InGaZnO4 quenched into the amorphous state at 270 K ps⁻¹, O atom (of a hydroxyl; neighbours Ga at 1.89 Å (which has 5 O), In at 2.27 Å (6 O), Ga at 2.31 Å (5 O); H at 1.002 Å; 1.0 Å from the defect) at interstitial H (charge +1; as a hydroxyl; nearest metals Ga at 2.5 Å, Ga at 2.6 Å, Ga at 2.7 Å, In at 2.8 Å and Zn at 2.8 Å) / LAK on r²SCAN geometries (remark: such values missed their lab check; a learned potential made the glass) / ¹⁷O C_Q: -5.22 MHz / η (EFG): 0.66